Computed values

In₅As₃Se₃ (#25) was studied in r2SCAN+rVV10, harmonic, where its lowest r2SCAN phonon frequency at zone-boundary points q = G/2 (negative if imaginary) equals 10 1/cm, its highest zone-centre mode frequency from r²SCAN, neglecting LO–TO splitting equals 242 1/cm, its lowest Γ-point optical phonon frequency (r2SCAN, negative if imaginary) equals 30 1/cm, its mode-averaged phonon frequency ω_avg from the r2SCAN meta-GGA equals 140 1/cm, its vibrational zero-point energy at the r²SCAN level equals 26.1 meV atom⁻¹ and its ratio of the upper to the lower edge of the first phononic band gap (r2SCAN with van der Waals correction, 1 if gapless) equals 1.
SrPtAs (#194) was studied in r2SCAN+rVV10, harmonic, where its lowest r2SCAN phonon frequency at zone-boundary points q = G/2 (negative if imaginary) equals 35 1/cm, its highest zone-centre mode frequency from r²SCAN, neglecting LO–TO splitting equals 214 1/cm, its lowest Γ-point optical phonon frequency (r2SCAN, negative if imaginary) equals 54 1/cm, its mode-averaged phonon frequency ω_avg from the r2SCAN meta-GGA equals 117 1/cm, its vibrational zero-point energy at the r²SCAN level equals 21.7 meV atom⁻¹ and its ratio of the upper to the lower edge of the first phononic band gap (r2SCAN with van der Waals correction, 1 if gapless) equals 1.44.